DFT results

HSE06 ΔSCF on r2SCAN geometries run on non-crystalline In-Ga oxide of metal composition In:Ga = 1:2, Ga atom (neighbours O at 1.84, 1.86 and 1.88 Å; H at 1.59 Å; nearest metal Ga at 2.97 Å; 1.59 Å from the defect) at an O vacancy holding one H (charge +1; as H on metal; the missing O was bonded to 3 Ga; nearest metals Ga at 1.9 Å, Ga at 1.9 Å, Ga at 2.6 Å, In at 3.2 Å and Ga at 3.3 Å) (remark: not checked against measurements; a learned potential made the glass; without the cell's charged background, about 0.2 eV higher per unit of positive charge) finished: core-level Ga 2p binding-energy shift (relative to its element's mean in the defect-free film) = -0.13 eV